First-principles data

r²SCAN+rVV10 run on Y-doped wurtzite AlN with Y on 8.33% of cation sites, (0001) film at +3% biaxial strain, one quasi-random Al44Y4N48 cell, single domain finished: piezoelectric tensor component e33 at fixed internal coordinates = -0.29 C/m2, internal-strain term of e33 = 2.61 C/m2, clamped-ion elastic modulus C33 = 389 GPa
r²SCAN+rVV10 run on polar orthorhombic (Pca21) ZrO2 with Ga on 6.25% of the cation sites and Nb on 6.25% of the cation sites, stress-free, one quasi-random Zr28Ga2Nb2O64 cell, single domain, axis 1 the long one and 3 along the polarization as counted from fluorite finished: piezoelectric tensor component e33 at fixed internal coordinates = 0.64 C/m2, internal-strain term of e33 = -2.50 C/m2, clamped-ion elastic modulus C33 = 431 GPa
r²SCAN+rVV10 run on polar orthorhombic (Pca21) HfO2 with Ca on 3.12% of the cation sites and Nb on 6.25% of the cation sites, stress-free, one quasi-random Hf29Nb2CaO64 cell, single domain, axis 1 the long one and 3 along the polarization as counted from fluorite finished: piezoelectric tensor component e33 at fixed internal coordinates = 0.62 C/m2, internal-strain term of e33 = -2.00 C/m2, clamped-ion elastic modulus C33 = 449 GPa
r²SCAN+rVV10 run on ZrO2 (polar orthorhombic Pca2₁) doped with Gd on 6.25% of the cation sublattice and charge-balanced by vacancies on 1.56% of O sites, (111) film at -1% biaxial strain, one quasi-random Zr30Gd2O63 cell, single domain, axis 1 the long one and 3 along the polarization as counted from fluorite (remark: functionals disagree widely) finished: piezoelectric tensor component e33 at fixed internal coordinates = 0.61 C/m2, internal-strain term of e33 = -1.96 C/m2
r²SCAN+rVV10 run on polar orthorhombic (Pca21) HfO2 with Zr on 50% of the cation sites, with the dopants filling adjacent cation planes in turn, normal to the polar phase's b axis, stress-free, Hf16Zr16O64 cell, single domain, axis 1 the long one and 3 along the polarization as counted from fluorite finished: piezoelectric tensor component e33 at fixed internal coordinates = 0.64 C/m2, internal-strain term of e33 = -2.17 C/m2, clamped-ion elastic modulus C33 = 439 GPa
r²SCAN+rVV10 run on HfO2 (polar orthorhombic Pca2₁) doped with Y on 12.5% of the cation sublattice and charge-balanced by vacancies on 3.12% of O sites, stress-free, one quasi-random Hf28Y4O62 cell, single domain, axis 1 the long one and 3 along the polarization as counted from fluorite finished: piezoelectric tensor component e33 at fixed internal coordinates = 0.49 C/m2, internal-strain term of e33 = -1.21 C/m2, clamped-ion elastic modulus C33 = 434 GPa
r²SCAN+rVV10 run on wurtzite AlN co-doped with Ca (8.33% of cation sites) and Ti (8.33% of cation sites), stress-free, one quasi-random Al40Ca4Ti4N48 cell, single domain finished: piezoelectric tensor component e33 at fixed internal coordinates = -0.50 C/m2, internal-strain term of e33 = 2.17 C/m2, clamped-ion elastic modulus C33 = 421 GPa
r²SCAN+rVV10 run on polar orthorhombic (Pca21) HfO2 with La on 12.5% of the cation sites and Nb on 12.5% of the cation sites, stress-free, one quasi-random Hf24La4Nb4O64 cell, single domain, axis 1 the long one and 3 along the polarization as counted from fluorite finished: piezoelectric tensor component e33 at fixed internal coordinates = 0.62 C/m2, internal-strain term of e33 = -3.67 C/m2, clamped-ion elastic modulus C33 = 425 GPa
r²SCAN+rVV10 run on wurtzite GaN with Mg on 4.17% of the cation sites and Ta on 2.08% of the cation sites, stress-free, one quasi-random Ga45Mg2TaN48 cell, single domain finished: piezoelectric tensor component e33 at fixed internal coordinates = -0.86 C/m2, internal-strain term of e33 = 1.71 C/m2, clamped-ion elastic modulus C33 = 452 GPa
r²SCAN+rVV10 run on polar orthorhombic (Pca21) ZrO2 with N on 3.12% of the anion sites and compensating vacancies on 1.56% of the O sites, (111) film at 0% biaxial strain, Zr32O61N2 cell, single domain, axis 1 the long one and 3 along the polarization as counted from fluorite finished: piezoelectric tensor component e33 at fixed internal coordinates = 0.62 C/m2, internal-strain term of e33 = -1.92 C/m2, clamped-ion elastic modulus C33 = 426 GPa
r²SCAN+rVV10 run on wurtzite AlN co-doped with Zn (8.33% of cation sites) and Zr (8.33% of cation sites), (0001) film at -3% biaxial strain, one quasi-random Al40Zn4Zr4N48 cell, single domain finished: piezoelectric tensor component e33 at fixed internal coordinates = -0.70 C/m2, internal-strain term of e33 = 1.93 C/m2, clamped-ion elastic modulus C33 = 497 GPa